compound; symmetry; system; method; remark; result; observed
rhombohedral NiIr; R-3m; -; PBEsol; -; "D(E) averaged from about 0.2 eV below to about 0.2 eV above EF 1.539 states/eV per atom; average vF 3.437 10⁵ m/s"; -
rhombohedral FeAu4; R-3m; -; optB88-vdW; -; "D(E) averaged from about 0.2 eV below to about 0.2 eV above EF 0.602 states/eV per atom; DOS spin polarization near EF -53.45 %; largest local spin magnetic moment μ_spin 2.938 Bohr magnetons"; -
rhombohedral Co3IrSi4; R3; -; SevenNet-l3i5 (machine-learned potential); -; lowest zone-center optical phonon frequency (negative if imaginary) 104.2 cm^-1; -
cubic Na2TaNbO6; Fm-3m; at 2.5 GPa; LDA; -; average volume per atom 11.9 A^3/atom; -
tetragonal AuAgSb; P4/nmm; -; MACE-MPA-0 (machine-learned potential); -; "GH 10.88 GPa; VRH Young's modulus 30.97 GPa; elastic constant C11 79.64 GPa; elastic constant C12 47.37 GPa; elastic constant C13 67.46 GPa; elastic constant C33 114.7 GPa"; -
rhombohedral B6N5P; R32; -; LDA; doubtful: it includes the strain energy of another functional's geometry; heat of formation -1.04 eV per atom; -
cubic V4AlTe8; F-43m; -; PBE; -; average volume per atom 26.5 A^3/atom; -
Ag2InGaTe4; Aem2; -; SevenNet-l3i5 (machine-learned potential); -; "GH 10.73 GPa; VRH Young's modulus 29.28 GPa; highest Gamma-point phonon wavenumber of the calculated cell 203.9 cm^-1; configurational energy (I-4 ordering taken as zero) 29.15 meV per atom; VRH Poisson's ratio 0.364; polycrystalline longitudinal elastic wave velocity vl 2.986 km s⁻¹"; -
hexagonal AuLaO2; P6_3/mmc; -; MACE-MPA-0 (machine-learned potential); -; heat of formation -2.35 eV per atom; -
chalcopyrite zinc silicon diphosphide; I-42d; keeping the ZnGeP2 lattice; PBE; doubtful; electron band mass 0.33 m_e; unstrained ZnSiP2 (I-42d): electron mass 0.11 m_e
GeSi3O8; Cmmm; -1.6% biaxial strain in the (001) plane; HSE06@PBE; -; computed band gap 6.15 eV; -
cubic Fe3NiN; Pm-3m; -; r2SCAN; -; "electronic density of states at the Fermi level N(EF) 0.703 states/eV per atom; DOS spin polarization near EF -71.51 %; largest local spin magnetic moment μ_spin 2.669 Bohr magnetons"; -